Calculated properties

With HSE06 on r2SCAN geometries, we obtain for a Ga atom (neighbours O at 1.82, 1.88, 1.90, 1.91 and 2.34 Å; nearest metal Ga at 2.77 Å; 4.6 Å from the defect) at an O vacancy (charge +1; the missing O was bonded to 3 Ga; nearest metals Ga at 1.8 Å, Ga at 1.8 Å, Ga at 2.1 Å, Ga at 3.6 Å and Ga at 3.7 Å) in amorphous In-Ga oxide (In:Ga = 1:5) (remark: a learned potential made the glass; this form is never the stable one in HSE06) a s contribution to the local spin moment in the PAW sphere of 0.005 electrons, a p spin population ρ_p inside the atom's PAW sphere of 0.003 electrons and a d spin density integrated over the atom's PAW sphere of 0.001 electrons. With r2SCAN+rVV10, we obtain for the band of the O-H stretch of hydrogen-bonded OH bonded to two Ga (the 4th highest in wavenumber of 4 such; 2 modes per cell) on hydroxylated β-Ga2O3(010), with 5.8 terminal OH and 5.8 bridging OH per nm² (1.4 nm² cell) (remark: such values missed their lab check in r2SCAN+rVV10; noisy force constants; rough for a hydrogen-bonded group) an anharmonicity-corrected wavenumber (Morse model) of 2597 cm⁻¹. With LAK on r2SCAN geometries, we obtain for a Ga atom (bonded to 5 O; 3.60 Å from the defect) at interstitial H (charge -1; as H on metal; nearest metals Zn at 1.7 Å, In at 1.9 Å, Ga at 3.1 Å, Ga at 3.4 Å and Zn at 3.4 Å) in amorphous InGaZnO4 with a low mass density of 5.53 g cm⁻³ (remark: such values missed their lab check; a learned potential made the glass; usually not the lowest form at this charge) a ⁷¹Ga quadrupole coupling constant (C_Q) of 8.3 MHz. With DD-r2SCAN, we obtain for Cr incorporated on the Si sublattice in sinoite (disilicon dinitride oxide) (most stable geometry for each charge state) (remark: not checked against measurements) a transition level ε(2−/1−) measured from the VBM of 5.94 eV, a pressure dependence of the (-1/-2) level above E_V, d(E_T − E_V)/dP of 33 meV/GPa and a shift per unit pressure of the (-1/-2) trap depth measured from the conduction band edge, E_C − E_T of 31 meV/GPa. Calculations on a Si atom (in C3H9Si; bonded to 3 C, and to N of the surface) of reacted SiHMe3 (split into C3H9Si (on N) and H (on Si)) on amorphous Si3N4 with 4.3 NH2 and 4.3 NH per nm² (coverage 0.86 per nm²) with r2SCAN ΔSCF on r2SCAN+rVV10 geometries (remark: its lab check passed, but had no case like this; one small patch, and a learned potential made the glass; the surface is metastable, as it has a lower form; other products may be lower) yield an E_B(Si 2p3/2) (adsorbate-free surface E_vac = 0, calibrated to one experimental line) of 104.72 eV, a Si 2p3/2 binding energy shift relative to the substrate peak of -0.52 eV, a Si 2p3/2 core-level shift excluding final-state screening, relative to the same line of the substrate of -0.96 eV and a final-state component of the Si 2p3/2 CLS (referenced to the substrate line) of 0.44 eV. With r2SCAN, we obtain for an O atom (bonded to 2 In, 1 Ga and 1 Zn; 2.76 Å from the defect) at interstitial H (charge -1; as H on metal; nearest metals In at 1.7 Å, Ga at 2.6 Å, Zn at 2.7 Å, Ga at 2.8 Å and Zn at 3.1 Å) in amorphous In-Ga-Zn oxide (In:Ga:Zn = 2:1:3) (remark: not checked against measurements; a learned potential made the glass; usually not the lowest form at this charge; includes a lasting rearrangement of the glass; without the cell's charged background, about 0.2 eV higher per unit of positive charge; with the core hole its sign may differ) an initial-state O 1s core-level binding energy shift relative to the O average in the defect-free film of 0.40 eV and an initial-state O 1s core-level binding energy shift relative to the same atom in the defect-free structure of -0.04 eV. With r2SCAN+rVV10, we obtain for Co(CO)3(NO) adsorbed on α-cristobalite SiO2(101) with 2.4 OSiMe3 and 2.4 OH per nm² (coverage 0.61 per nm², intact) (remark: one of several forms of this termination) a distortion energy of the surface on adsorption of 0.05 eV, a molecular deformation energy on adsorption of 0.01 eV, an E_int between the deformed adsorbate and surface of -0.59 eV and a nonlocal dispersion contribution to the adsorption energy of -0.42 eV. Calculations on a 5-layer-thick WS2 film stacked AbA-BaB-AcA-BaB-AbA (stacking listed bottom to top, anions in uppercase) with HSE06 on r2SCAN+rVV10 geometries (remark: not checked against measurements) yield a Γ-point valence band edge referenced to the upper vacuum level of -5.504 eV, a layer 1 character of the valence-band maximum (bottom layer = 1) of 4 %, a layer 2 character of the valence-band maximum (bottom layer = 1) of 24 %, a layer 3 character of the valence-band maximum (bottom layer = 1) of 42 %, a layer 4 character of the valence-band maximum (bottom layer = 1) of 24 % and a layer 5 character of the valence-band maximum (bottom layer = 1) of 4 %. With DD-RSH-CAM, we obtain for the Ag interstitial in bixbyite indium sesquioxide (Ia-3, #206) a shortest Ag–O bond length, q = +3 of 2.18 Å, a shortest Ag–O bond length, q = +2 of 2.17 Å and a shortest Ag–O bond length, q = +1 of 2.38 Å. With RPBE + dilute-defect thermodynamics, we obtain for orthorhombic HfAl (Cmcm, #63) (Al-rich by 0.2 at.%) (remark: the same calculation in r2SCAN missed its lab check on diffusion in compounds) a Q_eff (Al vacancy, ∥ c, 300 °C), formation plus migration of 3.49 eV, a Q_eff (Hf vacancy, ∥ c, 300 °C), formation plus migration of 3.73 eV, an effective activation energy for diffusion along c via the Hf antisite-vacancy pair at 300 °C (formation + migration) of 5.61 eV, an effective diffusion activation energy, interstitial Al, c direction, 300 °C, including formation and migration contributions of 3.80 eV and an effective diffusion activation energy, interstitial Hf, c direction, 300 °C, including formation and migration contributions of 5.69 eV. Calculations on the reaction OH(surface) + 1/2 F2(g) → F(surface) + 1/2 O2(g) + 1/2 H2(g) on La2O3 (0001) facet (hexagonal phase, hydroxylated with OH, rearranged) with F in place of OH at an areal density of 2.5 nm⁻² (A = 1.20 nm² per surface cell) with RPBE//r2SCAN+rVV10 (remark: not checked against measurements) yield an average ΔE of reaction over the coverage range from zero to the present coverage of -1.28 eV. With HSE06 on r2SCAN+rVV10 geometries, we obtain for an unsupported (111) nanosheet comprising 4 cationic layers of m-HfO2 (P21/c) (bare surfaces) (remark: this method missed its lab check; the k-mesh can miss a band edge) an IE from the bulk valence band edge (two-face mean) of 8.07 eV. With r2SCAN, we obtain for an O atom (bonded to 1 In, 1 Ga and 1 Zn; 2.38 Å from the defect) at an O vacancy holding two H (charge 0; as two H on metals; the missing O was bonded to 1 In and 3 Zn; nearest metals Zn at 1.9 Å, Zn at 2.1 Å, In at 2.1 Å, Zn at 2.8 Å and Zn at 3.3 Å) in amorphous indium gallium zinc oxide with an atomic ratio of In:Ga:Zn = 3:1:1 (remark: not checked against measurements; a learned potential made the glass; with the core hole its sign may differ) an initial-state O 1s core-level binding energy shift relative to the O average in the defect-free film of 0.07 eV and an initial-state O 1s core-level binding energy shift relative to the same atom in the defect-free structure of -0.15 eV. With harmonic transition-state theory on RPBE//rev-vdW-DF2, we obtain for the reaction Al(CH3)3* → Al(CH3)2* + CH3* on Al-terminated RuAl(100) precovered with 6.5 CH3 per nm² (lateral cell area: 1.07 nm²) (remark: the layer rearranges into a higher form than its reference, and a lower one may exist; only an estimate, as no saddle converged; may be too fast, as any rise to the separated fragments isn't counted) a log10 of the unblocked reaction probability per gas-surface encounter at 300 °C (no blocking by the layer) of -31.2. With rev-vdW-DF2, we obtain for the reaction (Cp)* → cyclo[CCHCHCHCH]* + H* on Si-terminated CoSi2(111) precovered with 16.1 Si per nm² (lateral cell area: 1.12 nm²) (remark: this method missed its lab check on clean surfaces' barriers; the barrier may be too high, as the path starts above the reactants' lowest state) an activation energy from the adsorbed reactant of 1.54 eV, a reverse activation energy relative to the separately adsorbed products of 1.18 eV and a ΔE_TS relative to the clean surface (gas-phase reference for both) of 0.40 eV. Calculations on the gas-phase reaction SeMe(NEt2) → SeMe + NEt2 with a collision-limit estimate on ωB97M(2)//PBE0-D3(BJ) (remark: not checked against measurements) yield a log10 of the upper limit to the high-pressure-limit rate constant (s⁻¹) at 200 °C of -3.7, a log10 of the upper limit to the high-pressure-limit rate constant (s⁻¹) at 300 °C of 0.3 and a log10 of the upper limit to the high-pressure-limit rate constant (s⁻¹) at 400 °C of 3.1. Calculations on the Na interstitial in zinc-blende boron phosphide (defects of charge +1 at 1 × 10²⁰ cm⁻³, no scattering by free electrons or holes) with HSE06 (partly with r2SCAN force constants) + T-matrix and Boltzmann transport (remark: the same calculation in r2SCAN missed its lab check on dopants that give free carriers) yield a κ_ph at 300 K for a 20 nm phonon-boundary scattering length of 26.2 W/m·K, a κ_ph at 300 K for a 100 nm phonon-boundary scattering length of 61.0 W/m·K and a κ_ph at 300 K for a 1000 nm phonon-boundary scattering length of 134 W/m·K. Calculations on the third transition state in the aqueous cleavage of the Si-Si bond of Si(OH)3-SiH3 (a cluster model of silicon) by F⁻ (6 further explicit waters, etchant at 1 mol/L, associative path; at this point: H transfer) with ωB97M-V/SMD//B3LYP-D4 yield an intrinsic atomic orbital partial charge on the central silicon atom of 1.96 e and a leaving-silicon IAO charge of -0.07 e. Calculations on LaMgSi2 (I41/amd) (r2SCAN structure) with r2SCAN + Boltzmann transport with a constant mean free path (remark: this method missed its lab check; the bands' parts of the mean Hall coefficient nearly cancel, so unequal scattering could change even its sign; so anisotropic that a polycrystal's value can lie far from the mean) yield an ordinary low-field Hall coefficient R_H for B ∥ a at 295 K (negative for electrons) of -2.37 ×10⁻¹⁰ m³/C, an ordinary part of the weak-field Hall coefficient at 295 K for H//c (R_H < 0 if electron-like) of -3.09 ×10⁻¹⁰ m³/C and an orientationally averaged weak-field ordinary Hall coefficient at 295 K of -2.61 ×10⁻¹⁰ m³/C. With LDA on r2SCAN+rVV10 geometries, we obtain for a (100)-cut slab of B1-AlN (Fm-3m) with 4 cationic layers and vacuum on both sides (bare surfaces) (remark: not checked against measurements) a γ_surf (mean of both faces) of 1.71 J/m2, an energy difference ΔE relative to the bulk P63mc wurtzite polymorph of 621.5 meV per cation, an energy of the crystal that it was cut from relative to the bulk wurtzite (P63mc) phase of 188.1 meV per cation and a size of the vacuum-level shift from one face to the other of 0.00 eV. With r2SCAN+rVV10//rev-vdW-DF2, we obtain for SiClF2* dissociation into SiClF* and F* on the Si-terminated C49-TiSi2(021) surface (a < c < b) (remark: the same calculation in rev-vdW-DF2 missed its lab check) an activation energy from the adsorbed reactant of 0.81 eV. Calculations on the tetragonal polymorph of Hf0.5Zr0.5O2 (P42/nmc) with 6.25% of its cation sites taken by Sc and 3.12% by W (zero stress, one Zr15Hf14Sc2WO64 special quasirandom structure (SQS)) with r2SCAN+rVV10 yield a Sc effective coordination number of 6.4, a mean bond length of scandium atoms of 2.157 Å, a Hf effective coordination number of 6.5, a mean bond length of hafnium atoms of 2.135 Å, a Zr effective coordination number of 6.7 and a mean bond length of zirconium atoms of 2.153 Å. Calculations on the gas-phase reaction GeFCl3 → GeCl3 + F with a collision-limit estimate on ωB97M(2)//PBE0-D3(BJ) (remark: not checked against measurements) yield a log10 of the upper limit to the high-pressure-limit rate constant (s⁻¹) at 200 °C of -38.0, a log10 of the upper limit to the high-pressure-limit rate constant (s⁻¹) at 300 °C of -28.3 and a log10 of the upper limit to the high-pressure-limit rate constant (s⁻¹) at 400 °C of -21.5. With PBE0-D3(BJ)/SMD//B3LYP-D4, we obtain for the aqueous cleavage of the Si-O bond of SiF2-O in the ring SiF2O(SiH2O) (a cluster model of strained SiO2) by water (in neat water with 3 additional explicit waters, associative route) (remark: this method missed its lab check; the change with temperature is unreliable; rough, as its top isn't a saddle) a log₁₀(k_TST/s⁻¹) per bond (pure H₂O, 80 °C) of 8.2 and a log₁₀(k_TST/s⁻¹) per bond (pure H₂O, 160 °C) of 7.9. Calculations on the aqueous cleavage of the In-N bond of InCl2(H2O)-NH2 (a cluster model of InN) by acid hydrolysis with H3O⁺ (3 further explicit waters, etchant at 1 mol/L, hydrolysis) with PBE0-D3(BJ)/SMD//B3LYP-D4 (remark: this method missed its lab check; the metal has fewer neighbors than in many solids, so may react far more easily than its film; the metal may hold too few waters; ωB97M-V's barriers on metals are below measured ones) yield a ΔG‡ at 25 °C (maximum rise in G from the reactants or any prior minimum) of 59.1 kJ/mol and a decadic logarithm of the Eyring–Polanyi rate per bond in s⁻¹ at 25 °C with etchant at 1 mol dm⁻³ of 2.4. Calculations on the gas-phase ion-pair formation e⁻ + ZnH(OiPr) → ZnH⁻ + OiPr⁺ (rearranged) + e⁻ with ωB97M-V//ωB97X-D3(BJ) (remark: not checked against measurements; unsure, as CCSD(T) disagrees) yield a 0 K thermochemical threshold energy of 8.50 eV. Calculations on a complex of a Si monovacancy and N incorporated on the C sublattice in 4H-silicon carbide (4H, q = -3, Cs symmetry) with r2SCAN yield an average distance between the defect N atom and 3 neighboring Si atoms of 1.764 Å and a total magnetic moment (spin contribution) of 0 μB. Calculations on gaseous SiF2ClI⁺ (doublet, cation of: chlorodifluoroiodosilane) with ωB97X-D3(BJ) yield an unpaired spin population on chlorine from Hirshfeld analysis of 0.04 and an unpaired spin population on iodine from Hirshfeld analysis of 0.94. Calculations on the reaction RuCp2* → Ru(cyclo[CCHCHCHCH])(Cp)* + H* on Ru(0001) precovered with 7.5 NH per nm² (lateral cell area: 1.59 nm²) with harmonic transition-state theory on r2SCAN+rVV10//rev-vdW-DF2 (remark: the same calculation in rev-vdW-DF2 missed its lab check on clean surfaces' barriers; any barrier to entering the layer is left out; may be too fast, as any rise to the separated fragments isn't counted) yield a log10 of the unblocked reaction probability per gas-surface encounter at 300 °C (no blocking by the layer) of 0.0. Calculations on an O atom (bonded to 3 In and 1 Zn; 3.69 Å from the defect) at an O vacancy holding one H (charge -1; as H on metal; the missing O was bonded to 1 In and 2 Ga; nearest metals Ga at 1.9 Å, In at 2.0 Å, Ga at 2.7 Å, Zn at 3.1 Å and Zn at 3.3 Å) in amorphous indium gallium zinc oxide with an atomic ratio of In:Ga:Zn = 2:1:1 with r2SCAN (remark: such values missed their lab check; a learned potential made the glass; it may ionize in a larger cell; metals trap two of the electrons, and in HSE06 such forms are almost never as stable as charge +1) yield a C_Q (e²qQ/h) of ¹⁷O of 2.77 MHz and an electric field gradient asymmetry parameter of 0.54. With rev-vdW-DF2, we obtain for Ir(111): IrO(acac)* -> IrO* + acac* (acac: acetylacetonate) (remark: this method missed its lab check; DFT didn't follow the whole path; the saddle is mainly another motion than the bond's breaking) an activation energy from the adsorbed reactant of 0.53 eV. Calculations on gaseous VO2Br⁺ (doublet, cation of: bromodioxovanadium) with ωB97X-D3(BJ) yield a net atomic charge of vanadium in the Hirshfeld scheme of 0.90 e, a Hirshfeld charge per O atom of -0.18 e, a net atomic charge of bromine in the Hirshfeld scheme of 0.47 e, an unpaired spin population on vanadium from Hirshfeld analysis of -0.04, a Hirshfeld spin on each O of 0.05 and an unpaired spin population on bromine from Hirshfeld analysis of 0.94.